DFT results

the reaction HCOOH* → HCOO* + H* on Ir(111) precovered with 2.9 CH2CHCH2 per nm², 1.03 nm² cell / rev-vdW-DF2 / transition-state O–H bond length for the bond being broken 1.33 angstrom / ν‡ (magnitude of the imaginary frequency, fixed slab) 761 cm-1 / net Bader charge of the adsorbate at the transition state -0.27 e / zero-point energy correction to the forward activation energy -0.15 eV